We ran r²SCAN+U on NiGe(BO3)2 (space group R-3, #148) and found that its Weiss temperature θW is 1.8 K.